compound & case & functional & remark & optical mass of the pristine host at the same hole density with compensating jellium [m0] & unscreened plasma energy of the undoped host at the same hole concentration with a jellium background [eV] \\
\hline
P-substituted 2H-MoSe$_{2}$ (P63/mmc, 1.56% of Se replaced, N_P = 5.0×10²⁰ cm⁻³) & periodically doped bulk layered solid, neutral dopants, cell held at the pristine r2SCAN+rVV10 size and shape, no spin-orbit interaction & TASK on r2SCAN+rVV10 geometries & the same calculation in HSE06 missed its lab check; the sampled k-points may miss some valleys & 0.950 & 0.856 \\